We ran DFT-HSE06 on a single N-for-O substitution in an amorphous oxide with cation composition In:Ga:Zn = 1:1:2 (fourfold O site in the pristine host, with Ga at 1.90 Å, Zn at 2.08 and 2.25 Å, and In at 2.09 Å) (remark: a learned potential made the glass; not checked against measurements, and a related check on crystals missed; one site in one model) and found that its reaction energy of filling the O vacancy (negative if favourable) (from ½N2, charge 0 when empty and -1 when filled, Fermi level at the conduction band minimum) is 0.07 eV and its reaction energy of filling the O vacancy (negative if favourable) (from ½N2, charge +2 when empty and -1 when filled, Fermi level at the conduction band minimum) is -0.15 eV.

When a single N-for-O substitution in an amorphous oxide with cation composition In:Ga:Zn = 2:1:2 (at the oxygen site bound to gallium at 1.82 and 1.85 Å and to zinc at 1.98 Å before defect formation) is calculated with DD-PBE0 (remark: a learned potential made the glass; not checked against measurements, and a related check on crystals missed; one site in one model), the reaction energy of filling the O vacancy (negative if favourable) (from ½N2, charge 0 when empty and -1 when filled, Fermi level at the conduction band minimum) is -0.18 eV and the reaction energy of filling the O vacancy (negative if favourable) (from ½N2, charge +2 when empty and -1 when filled, Fermi level at the conduction band minimum) is -0.32 eV.

When a substitutional nitrogen impurity (N_O) in low-density (5.24 g cm⁻³) amorphous InGaZnO$_4$ (at the oxygen site bound to gallium at 1.80 and 1.87 Å and to zinc at 1.95 Å before defect formation) is calculated with DFT-r2SCAN (remark: a learned potential made the glass; not checked against measurements, and a related check on crystals missed; one site in one model), the reaction energy of filling the O vacancy (negative if favourable) (from ½N2, charge 0 when empty and -1 when filled, Fermi level at the conduction band minimum) is 0.75 eV and the reaction energy of filling the O vacancy (negative if favourable) (from ½N2, charge +2 when empty and -1 when filled, Fermi level at the conduction band minimum) is 1.08 eV.

When a single F-for-O substitution in an amorphous oxide with cation composition In:Ga:Zn = 5:1:6 (site: O, original coordination: 4 In (1.99, 2.19, 2.20, 2.24 Å)) is calculated with HSE06 (relaxed in HSE06) (remark: a learned potential made the glass; not checked against measurements; one site in one model), the reaction energy of filling the O vacancy (negative if favourable) (from ½F2, charge 0 when empty and +1 when filled, Fermi level at the conduction band minimum) is -3.26 eV and the reaction energy of filling the O vacancy (negative if favourable) (from ½F2, charge +2 when empty and +1 when filled, Fermi level at the conduction band minimum) is -3.28 eV.

When a single N-for-O substitution in an amorphous oxide with cation composition In:Ga:Zn = 4:2:3 (parent site O, CN = 3: Ga (1.83 Å), Zn (2.03 Å), In (2.18 Å)) is calculated with HSE06 (relaxed in HSE06) (remark: a learned potential made the glass; not checked against measurements, and a related check on crystals missed; one site in one model), the reaction energy of filling the O vacancy (negative if favourable) (from ½N2, charge 0 when empty and -1 when filled, Fermi level at the conduction band minimum) is 0.13 eV.

When Cl on O's site in amorphous In-Zn oxide (In:Zn = 1:3) (at an O site originally bonded to Zn at 1.95 Å, Zn at 1.98 Å, Zn at 2.01 Å, In at 2.22 Å) is calculated with DFT-HSE06 (remark: a learned potential made the glass; not checked against measurements; one site in one model), the reaction energy of filling the O vacancy (negative if favourable) (from ½Cl2, charge 0 when empty and +1 when filled, Fermi level at the conduction band minimum) is -2.10 eV and the reaction energy of filling the O vacancy (negative if favourable) (from ½Cl2, charge +2 when empty and +1 when filled, Fermi level at the conduction band minimum) is -3.04 eV.

We ran DFT-HSE06 on F on O's site in amorphous In-Ga oxide (In:Ga = 1:1) (at an O site originally bonded to Ga at 1.82 Å, In at 2.03 Å, Ga at 2.11 Å) (remark: a learned potential made the glass; not checked against measurements; one site in one model) and found that its reaction energy of filling the O vacancy (negative if favourable) (from ½F2, charge 0 when empty and +1 when filled, Fermi level at the conduction band minimum) is -3.65 eV and its reaction energy of filling the O vacancy (negative if favourable) (from ½F2, charge +2 when empty and +1 when filled, Fermi level at the conduction band minimum) is -5.34 eV.

When a single N-for-O substitution in an amorphous oxide with cation composition In:Ga:Zn = 1:4:1 (O site originally coordinated by three Ga at 1.85, 1.90 and 2.13 Å and one Zn at 2.20 Å) is calculated with DD-PBE0 (remark: a learned potential made the glass; not checked against measurements, and a related check on crystals missed; one site in one model), the reaction energy of filling the O vacancy (negative if favourable) (from ½N2, charge 0 when empty and -1 when filled, Fermi level at the conduction band minimum) is -0.73 eV and the reaction energy of filling the O vacancy (negative if favourable) (from ½N2, charge +2 when empty and -1 when filled, Fermi level at the conduction band minimum) is -1.85 eV.

When N-doped amorphous In-Zn-O (one N_O, In:Zn = 5:1) (O site, d(In–O) = 2.04, 2.11, 2.15 Å in the defect-free cell) is calculated with DFT-HSE06 (remark: a learned potential made the glass; not checked against measurements, and a related check on crystals missed; one site in one model), the reaction energy of filling the O vacancy (negative if favourable) (from ½N2, charge 0 when empty and -1 when filled, Fermi level at the conduction band minimum) is 1.24 eV and the reaction energy of filling the O vacancy (negative if favourable) (from ½N2, charge +2 when empty and -1 when filled, Fermi level at the conduction band minimum) is 1.80 eV.

We ran DD-PBE0 on F on O's site in amorphous Ga2O3 (at an O site originally bonded to Ga at 1.83 Å, Ga at 1.91 Å, Ga at 1.92 Å) (remark: a learned potential made the glass; not checked against measurements; one site in one model) and found that its reaction energy of filling the O vacancy (negative if favourable) (from ½F2, charge 0 when empty and +1 when filled, Fermi level at the conduction band minimum) is -2.93 eV and its reaction energy of filling the O vacancy (negative if favourable) (from ½F2, charge +2 when empty and +1 when filled, Fermi level at the conduction band minimum) is -5.39 eV.

When a single N-for-O substitution in an amorphous oxide with cation composition In:Ga:Zn = 2:1:3 (O site, first shell in the undefected cell: 2 Zn at 1.98, 2.02 Å + 2 In at 2.07, 2.23 Å) is calculated with DFT-HSE06 (remark: a learned potential made the glass; not checked against measurements, and a related check on crystals missed; one site in one model), the reaction energy of filling the O vacancy (negative if favourable) (from ½N2, charge 0 when empty and -1 when filled, Fermi level at the conduction band minimum) is 0.73 eV and the reaction energy of filling the O vacancy (negative if favourable) (from ½N2, charge +2 when empty and -1 when filled, Fermi level at the conduction band minimum) is -0.49 eV.

When N-doped amorphous Ga-Zn-O (one N_O, Ga:Zn = 1:2) (on O site, pre-defect bond distances 1.89 Å to Ga and 1.96/2.01/2.02 Å to Zn) is calculated with HISS (remark: a learned potential made the glass; not checked against measurements, and a related check on crystals missed; one site in one model), the reaction energy of filling the O vacancy (negative if favourable) (from ½N2, charge 0 when empty and -1 when filled, Fermi level at the conduction band minimum) is -0.42 eV and the reaction energy of filling the O vacancy (negative if favourable) (from ½N2, charge +2 when empty and -1 when filled, Fermi level at the conduction band minimum) is -1.60 eV.